DFT results

Ti3HfSi4 in P21/m by PW91 → N(E) within ~0.4 eV of E_F 0.385 states/eV per atom
Pd2RuTiSi8 in P2/m, at 4 GPa by r²SCAN → N(E) within ~0.4 eV of E_F 0.354 states/eV per atom
Re2W2S5Se3 in P3m1 by PBE+D3(BJ) → N(E) within ~0.4 eV of E_F 0.425 states/eV per atom, spin polarization around the Fermi energy 16.75 %, maximum site-projected spin moment 0.372 μB
Mo3TiS4Te4 in P3m1 by rVV10 → N(E) within ~0.4 eV of E_F 0.347 states/eV per atom